According to DFT (r2SCAN), the (101) face of tetragonal Fe<sub>2</sub>MoV<sub>5</sub> (I4/mmm) (top layer V<sub>3</sub>Fe, then V<sub>2</sub>MoFe) has a vacuum work function of 4.47 eV.

According to DFT (r2SCAN), the (10-2) surface of AgPO3 (P21/c) (ending in O over O and AgO) has a specific surface energy of 0.25 J/m2.